DFT results

Formula; Space group; System; Functional; Mean outward shift of the defect site's first shell of neighbours [Å]; Largest shift of a host atom [Å]
Li2TaNbO6; R3; Nb_Ta^{0} center, 40-atom cell; DFT-PBEsol; -0.003; 0.028
Mo2Se3Te; P3m1; Mo_Se^{0} center (site 1 of 3), 24-atom cell; rev-vdW-DF2; -0.075; 0.075
WMoN2; P3m1; Mo_W^{0} center, 36-atom cell; DFT (LDA); 0.011; 0.020
TaWSe4; P-6m2; V_Se^{0} center (next to 3 Ta), 24-atom cell; PBE+D3(BJ); -0.108; 0.137
SbTe2; P-3m1; Te_Sb^{0} center, 27-atom cell; DFT-PBEsol; 0.050; 0.050
C40 molybdenum disilicide; -; V_Mo^{0} center, 27-atom cell; DFT-PBE; -0.054; 0.117
ZrSnS3Se; P3m1; V_S^{0} center (site 2 of 3), 24-atom cell; r2SCAN+D3(BJ); 0.025; 0.673
YScFe4; F-43m; neutral Sc vacancy, 24-atom cell; DFT-PBEsol; 0.004; 0.383
rock-salt tantalum monocarbide; Fm-3m; V_Ta^{0} center, 32-atom cell; DFT-r2SCAN; 0.026; 0.074
Mo3TlTe3; P63/m; Te_Tl^{0} center, 28-atom cell; DFT-PBEsol; -0.024; 0.118
TiWCP; P-6m2; V_P^{0} center (next to 6 Ti), 32-atom cell; DFT-PBE; 0.033; 0.035
Al5P3As2; Cm; V_As^{0} center (site 2 of 2), 30-atom cell; DFT-PBEsol; -0.311; 0.364